PBE run on Mn₄CrGeC (Cmc2₁) finished: maximum atom-resolved spin moment = 2.980 μ_B
r²SCAN run on CoFeMg₈O₁₀ (Cm) finished: maximum atom-resolved spin moment = 3.590 μ_B
PBE run on Sr2HfMnO6 (P4/mmm), -3% uniaxial strain along [001] (remark: not the ground state) finished: maximum atom-resolved spin moment = 2.721 μ_B, longitudinal stress in uniaxial tension (+) or compression (−) = -10.41 GPa
SCAN run on MnTe (P6₃/mmc), at 2 GPa finished: maximum atom-resolved spin moment = 4.027 μ_B [experiment: MnTe (NiAs type, P63/mmc) at ambient pressure: ordered moment 5 μB (for Mn)]
RPBE run on cubic perovskite VRbF₃ finished: maximum atom-resolved spin moment = 2.645 μ_B
PBEsol run on corundum V₂O₃, +0.75% biaxial strain in the (0001) plane finished: maximum atom-resolved spin moment = 1.023 μ_B, E(ε) − E(0) = 0.945 meV/atom, mean in-plane normal stress in the tension-positive convention = 2.399 GPa [experiment: unstrained V2O3 (R-3c): ordered moment 1.2 μB (for V)]
r²SCAN run on NbTaCo₂O₈ (C2/m) finished: maximum atom-resolved spin moment = 0.000 μ_B
PBEsol run on Ni2HfTiO6 (R3), +1.6% biaxial strain in the (0001) plane, other dimensions held finished: maximum atom-resolved spin moment = 1.531 μ_B